Computed values

[r2SCAN] Al6As5P in Cm, (010) face, slab thickness = 18.1 Å: γ_surf = 0.87 J/m2
[PET-OMat-S (machine-learned potential)] Sc2InN3 in I4/mmm, (110) surface, 9.2 Å film: γ_surf = 0.93 J/m2
[optB88-vdW] SrCu2Sb2 in P4/nmm, (100) surface, 6.8 Å film (remark: doubtful: it includes the strain energy of another functional's geometry): γ_surf = 0.65 J/m2
[rigid-ion Morse (force field)] zirconium titanate in I-4m2, (100) face, slab thickness = 5.9 Å: γ_surf = 1.74 J/m2
[PBEsol] hexagonal indium(III) nitride, (10-10) face, slab thickness = 12.4 Å (remark: doubtful: it includes the strain energy of another functional's geometry): γ_surf = 1.38 J/m2
[PBEsol] TiCrAlC in P-3m1, (10-10) surface, 10.3 Å film (remark: doubtful: it includes the strain energy of another functional's geometry): γ_surf = 3.05 J/m2
[PET-MAD-S 1.6 (machine-learned potential)] B19 MoPt, (100) face, slab thickness = 4.5 Å: γ_surf = 2.29 J/m2
[PET-OMat-S (machine-learned potential)] InGaAsBi in R3m, (11-20) surface, 6.6 Å film: γ_surf = 0.37 J/m2